{"formula": "non-crystalline InGaZnO4", "case": "O atom (bonded to 2 In and 2 Zn; 3.37 Å from the defect) at an O vacancy (charge +2; the missing O was bonded to 2 In and 1 Zn; nearest metals Zn at 2.0 Å, In at 2.1 Å, In at 2.3 Å, Zn at 2.7 Å and Zn at 3.1 Å)", "xc": "LAK on r2SCAN geometries", "remark": "such values missed their lab check; a learned potential made the glass", "electric quadrupole coupling constant C_Q of the O-17 nucleus [MHz]": 3.08}